{"formula": "CaNiGeH", "sg": "P4/nmm", "xc": "PBEsol", "net spin moment [μB/atom]": 0.00}
{"formula": "Be3PoBr4", "sg": "P1", "xc": "r2SCAN+rVV10", "net spin moment [μB/atom]": 0.00}
{"formula": "WMoTe4", "sg": "P-6m2", "xc": "rev-vdW-DF2", "net spin moment [μB/atom]": 0.00}
{"formula": "Ca5Cu2H14", "sg": "I4/mmm", "xc": "PBEsol", "net spin moment [μB/atom]": 0.00}
{"formula": "Zr2Cu", "sg": "I4/mcm", "xc": "r2SCAN+rVV10", "net spin moment [μB/atom]": 0.00}
{"formula": "TiWB2", "sg": "Pmma", "xc": "r²SCAN", "net spin moment [μB/atom]": 0.00}
{"formula": "Pt2In3Al", "sg": "I-42d", "xc": "PBEsol", "net spin moment [μB/atom]": 0.00}
{"formula": "Li2Sn4Sb3", "sg": "R-3m", "xc": "PBEsol", "net spin moment [μB/atom]": 0.00}
{"formula": "Th2Re3Al", "sg": "P6_3/mmc", "xc": "r²SCAN", "net spin moment [μB/atom]": 0.00}
{"formula": "NH4Na2I3", "sg": "Imm2", "xc": "r²SCAN", "net spin moment [μB/atom]": 0.00}
{"formula": "CsSbO2", "sg": "Pma2", "xc": "r2SCAN+rVV10", "net spin moment [μB/atom]": 0.00}
{"formula": "BaPt2Zn3In6", "sg": "P6/mmm", "xc": "r²SCAN", "net spin moment [μB/atom]": 0.00}
{"formula": "iodic anhydride", "sg": "C2", "xc": "PBEsol", "net spin moment [μB/atom]": 0.00}
{"formula": "NbSiSb", "sg": "P4/nmm", "xc": "rev-vdW-DF2", "net spin moment [μB/atom]": 0.00}
{"formula": "Rh2AlGe2", "sg": "P-3m1", "xc": "r²SCAN", "net spin moment [μB/atom]": 0.00}
{"formula": "SbSiTe3", "sg": "R-3", "xc": "optB86b-vdW", "net spin moment [μB/atom]": 0.00}